tetragonal V₃In₂Sn₅ intermetallic [P4/mbm]
functional: r2SCAN meta-GGA
enthalpy of formation: -0.05 eV per atom

monoclinic BTe₂O₄F₃ [Pc]
functional: HSE06+D3
enthalpy of formation: -1.80 eV per atom

tetragonal SrCr₃Ga₅ intermetallic [P4/nmm]
functional: r2SCAN meta-GGA
enthalpy of formation: -0.20 eV per atom

hexagonal zirconium niobium nitride ZrNb₂N₂ [P6₃/mmc]
functional: DFT (PBEsol)
enthalpy of formation: -1.29 eV per atom

Sr8Ni4O15 [C2/m]
functional: r2SCAN meta-GGA
enthalpy of formation: -2.26 eV per atom

orthorhombic yttrium nickel cobalt oxide YNiCoO₄ [Pnma]
functional: r2SCAN+U
enthalpy of formation: -2.13 eV per atom

monoclinic bismuth titanium oxide BiTi₂O₆ [C2/c]
functional: r2SCAN+rVV10
enthalpy of formation: -2.64 eV per atom

monoclinic magnesium manganese nitride Mg₃Mn₂N₄ [C2/c]
functional: r2SCAN meta-GGA
enthalpy of formation: -0.64 eV per atom

trigonal WCu₃ intermetallic [P3̄]
functional: r2SCAN meta-GGA
enthalpy of formation: 0.07 eV per atom

BaYO(BO3) [P-6m2]
functional: r2SCAN meta-GGA
enthalpy of formation: -3.28 eV per atom

orthorhombic titanium chromium germanide TiCrGe [Pnma]
functional: r2SCAN meta-GGA
enthalpy of formation: -0.44 eV per atom

cubic NiPd₂Zn intermetallic [Fm3̄m]
functional: r2SCAN meta-GGA
enthalpy of formation: -0.28 eV per atom

cubic scandium nickel antimonide ScNiSb [F4̄3m]
functional: r2SCAN meta-GGA
enthalpy of formation: -0.39 eV per atom

tetragonal V₂AgAl intermetallic [P4/nmm]
functional: r2SCAN meta-GGA
enthalpy of formation: -0.20 eV per atom

akimotoite (MgSiO3) [R-3]
functional: DFT (PBEsol)
enthalpy of formation: -2.82 eV per atom
measured: formation enthalpy -1509 kJ/mol, or -3.128 eV/atom (akimotoite, 298 K)

monoclinic ZrAs₂Se₅ [P2₁/m]
functional: r2SCAN+rVV10
enthalpy of formation: -0.64 eV per atom